Calculated properties

| compound | space group | functional | result |
|---|---|---|---|
| MnB2S4O16 | P2_1/c | r2SCAN+U shifted to the HSE06 gap | onset of direct absorption at 1 per μm 6.82 eV; calculated onset above band gap 0.01 eV; onset of direct absorption at 10 per μm 8.64 eV; direct absorption at 589 nm 0.00 per μm; efficiency of an ideal solar cell 0.5 μm thick by direct absorption 0.0 % |
| YNi4In | Cmmm | r2SCAN | formation energy -0.31 eV/atom |
| K3CuCd2F9 | C2/m | r2SCAN+U | largest spin moment within a sphere 0.81 μB |
| CsTiF4 | P4/nmm | r2SCAN+U | electrons per atom (filled shells, Cs 5p) 6.0; band centre from the valence band top (filled shells, Cs 5p) -8.44 eV; electrons per atom (filled shells, Ti 3d) 2.0; band centre from the valence band top (filled shells, Ti 3d) -3.49 eV; electrons per atom (filled shells, F 2p) 5.7; band centre from the valence band top (filled shells, F 2p) -5.49 eV |
| ZnTeO4 | P2/c | r2SCAN | mean Bader charge (Zn) 1.46 e; mean Bader charge (Te) 3.40 e; mean Bader charge (O) -1.21 e |
| Ba2Mg17 | R-3m | r2SCAN | electrons per atom (filled shells, Ba 5p) 6.0; band centre from the Fermi level (filled shells, Ba 5p) -13.78 eV |
| Ba3SnNb2O9 | P-3m1 | r2SCAN | hole mass (in the ab plane) 0.60 m_e; hole mass (along c) 0.57 m_e |
| NaCe(CO3)2 | Pmc2_1 | r2SCAN+U | nearest neighbours (C–O) 1.28 Å; nearest neighbours (Na–O) 2.31 Å; nearest neighbours (Ce–O) 2.51 Å |
| NaCuTiTeSe2 | P2_1/m | r2SCAN | states at the Fermi level per eV per atom of its element (Cu 3d) 0.074; states at the Fermi level per eV per atom of its element (Ti 3d) 0.69; states at the Fermi level per eV per atom of its element (Te 5s) 0.001; states at the Fermi level per eV per atom of its element (Te 5p) 0.18; states at the Fermi level per eV per atom of its element (Se 4p) 0.043 |
| CaScPt2Ga2 | P-3m1 | r2SCAN | bulk modulus 88 GPa |
| Yb2CoOsO6 | P-1 | r2SCAN+U | nearest neighbours (Os–O) 1.96 Å; nearest neighbours (Co–O) 2.03 Å; nearest neighbours (Yb–O) 2.24 Å |
| ThIrSi3 | I4mm | r2SCAN | reflectance (450 nm) 49 %; reflectance (550 nm) 51 %; reflectance (633 nm) 51 %; reflectance (650 nm) 51 % |